Simulation summary

With r2SCAN, we obtain for tetragonal AgCsO [I4/mmm] a magnetic moment per atom of 0.00 Bohr magnetons per atom.
With rev-vdW-DF2, we obtain for rhombohedral CI₂Y₂ [R-3m] a magnetic moment per atom of 0.00 Bohr magnetons per atom.